{"formula": "the gas-phase dissociative electron attachment e⁻ + GaHI → GaH⁻ + I", "xc": "ωB97M-V//ωB97X-D3(BJ)", "remark": "not checked against measurements", "thermochemical reaction threshold ΔE(0 K) [eV]": 1.52}
{"formula": "gas-phase DI channel e⁻ + ZnFBr → 2e⁻ + ZnF⁺ + Br", "xc": "r2SCAN-D4//ωB97X-D3(BJ)", "remark": "not checked against measurements", "thermochemical reaction threshold ΔE(0 K) [eV]": 13.51}
{"formula": "gas-phase dissociative electron attachment e⁻ + Mo(acac)2 → Mo(acac)⁻ + acac", "case": "acac: acetylacetonato", "xc": "PBE0-D3(BJ)//ωB97X-D3(BJ)", "remark": "not checked against measurements; a ground state's spin is unsure", "thermochemical reaction threshold ΔE(0 K) [eV]": 4.56}
{"formula": "the gas-phase dissociative electron attachment e⁻ + HfF3(NMe2) → HfF2(NMe2) + F⁻", "xc": "r2SCAN-D4//ωB97X-D3(BJ)", "remark": "not checked against measurements", "thermochemical reaction threshold ΔE(0 K) [eV]": 3.54}
{"formula": "gas-phase DI channel e⁻ + SiF₂Cl₂ → 2e⁻ + SiF₂Cl⁺ + Cl", "xc": "B2GP-PLYP-D3(BJ)//ωB97X-D3(BJ)", "remark": "not checked against measurements", "thermochemical reaction threshold ΔE(0 K) [eV]": 13.38}
{"formula": "dissociative electron ionisation of isolated FeBr(CO) (products: FeBr, CO⁺, 2 e⁻)", "xc": "r2SCAN-D4//ωB97X-D3(BJ)", "remark": "not checked against measurements; a ground state's spin is unsure", "thermochemical reaction threshold ΔE(0 K) [eV]": 15.99}
{"formula": "gas-phase ion-pair formation e⁻ + Ta(OEt)5 → Ta(OEt)4⁺ + OEt⁻ + e⁻", "xc": "PBE0-D3(BJ)//ωB97X-D3(BJ)", "remark": "not checked against measurements", "thermochemical reaction threshold ΔE(0 K) [eV]": 7.06}
{"formula": "gas-phase dissociative ionization e⁻ + α-terpinene → C7H9 (SMILES CC1=CC=[C]CC1) + iPr⁺ + 2 e⁻", "case": "parent molecule: 1-isopropyl-4-methyl-1,3-cyclohexadiene", "xc": "r2SCAN-D4//ωB97X-D3(BJ)", "thermochemical reaction threshold ΔE(0 K) [eV]": 11.24}
{"formula": "gas-phase electron-impact dissociative ionization e + Pt(CO)₃(PH₃) → Pt(CO)₃⁺ + PH₃ + 2e", "xc": "PBE0-D3(BJ)//ωB97X-D3(BJ)", "remark": "not checked against measurements", "thermochemical reaction threshold ΔE(0 K) [eV]": 9.32}
{"formula": "gas-phase dissociative ionization e⁻ + Hf(NH2)3(NMe2) → Hf(NH2)2(NMe2)⁺ + NH2 + 2 e⁻", "xc": "PBE0-D3(BJ)//ωB97X-D3(BJ)", "remark": "not checked against measurements", "thermochemical reaction threshold ΔE(0 K) [eV]": 10.00}
{"formula": "gas-phase dissociative electron attachment e⁻ + SnH3(OMe) → SnH3 + OCH3⁻", "xc": "CCSD(T)//ωB97X-D3(BJ)", "remark": "not checked against measurements", "thermochemical reaction threshold ΔE(0 K) [eV]": 1.82}
{"formula": "gas-phase ion-pair formation e⁻ + LiMe → Li⁺ + CH3⁻ + e⁻", "xc": "ωB97M-V//ωB97X-D3(BJ)", "remark": "not checked against measurements", "thermochemical reaction threshold ΔE(0 K) [eV]": 7.42}
{"formula": "Ni(PF₃)⁻ + PF₃ channel of dissociative attachment to Ni(PF₃)₂ in the gas phase", "xc": "r2SCAN-D4//ωB97X-D3(BJ)", "remark": "not checked against measurements", "thermochemical reaction threshold ΔE(0 K) [eV]": 0.89}
{"formula": "Cl⁺ fragment ion production via e⁻ + SnCl₂(CO) → SnCl(CO) + Cl⁺ + 2e⁻ in the gas phase", "xc": "PBE0-D3(BJ)//ωB97X-D3(BJ)", "remark": "not checked against measurements", "thermochemical reaction threshold ΔE(0 K) [eV]": 16.73}
{"formula": "gas-phase dissociative ionization e⁻ + TaCl5(thf) → TaCl5⁺ + THF + 2 e⁻", "case": "thf: tetrahydrofuran", "xc": "r2SCAN-D4//ωB97X-D3(BJ)", "remark": "not checked against measurements", "thermochemical reaction threshold ΔE(0 K) [eV]": 11.14}
{"formula": "dissociative attachment process e + NI₂ → I⁻ + NI in the gas phase", "xc": "CCSD(T)//ωB97X-D3(BJ)", "remark": "not checked against measurements", "thermochemical reaction threshold ΔE(0 K) [eV]": -1.69}
{"formula": "the gas-phase dissociative electron attachment e⁻ + WCl5(C2H4) → WCl4(C2H4) + Cl⁻", "xc": "PBE0-D3(BJ)//ωB97X-D3(BJ)", "remark": "not checked against measurements; a ground state's spin is unsure", "thermochemical reaction threshold ΔE(0 K) [eV]": -1.03}
{"formula": "the gas-phase ion-pair formation e⁻ + SnFCl2 → SnCl2⁺ + F⁻ + e⁻", "xc": "PBE0-D3(BJ)//ωB97X-D3(BJ)", "remark": "not checked against measurements", "thermochemical reaction threshold ΔE(0 K) [eV]": 9.46}
{"formula": "dissociative attachment process e + SiHClBr₂ → Cl + SiHBr₂⁻ in the gas phase", "xc": "B2GP-PLYP-D3(BJ)//ωB97X-D3(BJ)", "remark": "not checked against measurements", "thermochemical reaction threshold ΔE(0 K) [eV]": 2.07}
{"formula": "gas-phase dissociative electron attachment e⁻ + InBr3(NCMe) → InBr2(NCMe)⁻ (as loosely held pieces) + Br", "case": "NCMe: acetonitrile", "xc": "r2SCAN-D4//ωB97X-D3(BJ)", "remark": "not checked against measurements", "thermochemical reaction threshold ΔE(0 K) [eV]": 0.28}
{"formula": "gas-phase dissociative electron attachment e⁻ + AlMe3(PH3) → AlMe2(PH3) + CH3⁻", "xc": "B2GP-PLYP-D3(BJ)//ωB97X-D3(BJ)", "remark": "not checked against measurements", "thermochemical reaction threshold ΔE(0 K) [eV]": 3.54}
{"formula": "the gas-phase dissociative ionization e⁻ + Me-amd → CH3NCNCH3⁺ + CH3 + 2 e⁻", "case": "parent molecule: the neutral radical of the N,N'-dimethylacetamidinato ligand", "xc": "r2SCAN-D4//ωB97X-D3(BJ)", "remark": "not checked against measurements", "thermochemical reaction threshold ΔE(0 K) [eV]": 9.51}
{"formula": "dissociative electron capture by ClF to give Cl + F⁻ in the gas phase", "xc": "CCSD(T)//ωB97X-D3(BJ)", "remark": "not checked against measurements", "thermochemical reaction threshold ΔE(0 K) [eV]": -0.81}
{"formula": "gas-phase dissociative electron attachment e⁻ + SbCl2(SMe) → SbCl(SMe) + Cl⁻", "xc": "PBE0-D3(BJ)//ωB97X-D3(BJ)", "remark": "not checked against measurements", "thermochemical reaction threshold ΔE(0 K) [eV]": -0.14}
{"formula": "gas-phase dissociative ionization e⁻ + nBuSH → nBu⁺ (rearranged) + SH + 2 e⁻", "case": "parent molecule: 1-butanethiol", "xc": "CCSD(T)//ωB97X-D3(BJ)", "remark": "not checked against measurements", "thermochemical reaction threshold ΔE(0 K) [eV]": 10.26}
{"formula": "the gas-phase dissociative electron attachment e⁻ + Si2H3 → SiH2Si⁻ + H", "case": "parent molecule: disilenyl radical", "xc": "CCSD(T)//ωB97X-D3(BJ)", "remark": "not checked against measurements", "thermochemical reaction threshold ΔE(0 K) [eV]": 0.87}
{"formula": "gas-phase dissociative ionization e⁻ + MoCp(allyl) → MoCp⁺ + allyl + 2 e⁻", "xc": "B2GP-PLYP-D3(BJ)//ωB97X-D3(BJ)", "remark": "not checked against measurements; a ground state's spin is unsure", "thermochemical reaction threshold ΔE(0 K) [eV]": 9.55}
{"formula": "gas-phase ion-pair formation e⁻ + Ti(NEt2) → Ti⁻ + NEt2⁺ (rearranged) + e⁻", "xc": "ωB97M-V//ωB97X-D3(BJ)", "remark": "not checked against measurements; unsure, as CCSD(T) disagrees; a ground state's spin is unsure", "thermochemical reaction threshold ΔE(0 K) [eV]": 7.69}
{"formula": "gas-phase reaction e + AsF → As⁺ + F + 2e", "xc": "ωB97M-V//ωB97X-D3(BJ)", "remark": "not checked against measurements; an atom's spin-orbit lowering may be too small", "thermochemical reaction threshold ΔE(0 K) [eV]": 13.84}
{"formula": "gas-phase dissociative ionization e⁻ + In(tBu)3 → In(tBu)2⁺ + tBu + 2 e⁻", "xc": "PBE0-D3(BJ)//ωB97X-D3(BJ)", "remark": "not checked against measurements", "thermochemical reaction threshold ΔE(0 K) [eV]": 7.35}
{"formula": "gas-phase reaction e + PdCl → Pd⁺ + Cl + 2e", "xc": "CCSD(T)//ωB97X-D3(BJ)", "remark": "not checked against measurements; includes a large, rough spin-orbit shift", "thermochemical reaction threshold ΔE(0 K) [eV]": 11.09}
{"formula": "dissociative electron ionisation of isolated IrH(CO) (products: IrH, CO⁺, 2 e⁻)", "xc": "CCSD(T)//ωB97X-D3(BJ)", "remark": "not checked against measurements; includes a large, rough spin-orbit shift", "thermochemical reaction threshold ΔE(0 K) [eV]": 16.45}